First-principles data

r2SCAN meta-GGA run on CrIr4Ga3 (P4/mmm, No. 123) finished: formation energy = -0.4 eV per atom
r2SCAN meta-GGA run on Zr13Pt2 (P-1, No. 2) finished: formation energy = -0.3 eV per atom
r2SCAN meta-GGA run on YPd5Sn2 (Immm, No. 71) finished: formation energy = -0.7 eV per atom
r²SCAN+rVV10 run on KAuSe5 (Ibam, No. 72) finished: formation energy = -0.4 eV per atom
r²SCAN+rVV10 run on HgTlPbAs (P3m1, No. 156) finished: formation energy = 0.0 eV per atom
r2SCAN meta-GGA run on Zr2Au2In (P4/mbm, No. 127) finished: formation energy = -0.6 eV per atom
r2SCAN meta-GGA run on Sr2Pt4GaGe3 (P-4m2, No. 115) finished: formation energy = -0.9 eV per atom
r²SCAN+rVV10 run on SrMnGaP (P4/nmm) finished: formation energy = -0.7 eV per atom
r2SCAN meta-GGA run on Y2CoNiGe4 (Amm2, No. 38) finished: formation energy = -0.7 eV per atom
r²SCAN+rVV10 run on RbPbZnBr5 (C2/c, No. 15) finished: formation energy = -1.3 eV per atom
r2SCAN meta-GGA run on Sc5Ag4Al (P4/mmm) finished: formation energy = -0.3 eV per atom
r2SCAN meta-GGA run on RhPt2 (I4/mmm, No. 139) finished: formation energy = 0.0 eV per atom
r2SCAN meta-GGA run on Y4N3 (Pm-3m, No. 221) finished: formation energy = -1.6 eV per atom
r²SCAN+U run on brown phase BaNd2CuO5 finished: formation energy = -2.9 eV per atom
r2SCAN meta-GGA run on TaNb3N (P2/m, No. 10) finished: formation energy = -0.6 eV per atom
r2SCAN meta-GGA run on EuH2P2O7 (C2/c) finished: formation energy = -2.3 eV per atom